{"compound": "NbFeIrNi", "space_group": "Pmmm", "system": "spins parallel", "method": "DFT (r2SCAN)", "total magnetic moment per atom [Bohr magnetons per atom]": 0.45}
{"compound": "Ru8Ga", "space_group": "I4/mmm", "method": "GAM", "ΔHf [eV atom⁻¹]": -0.04}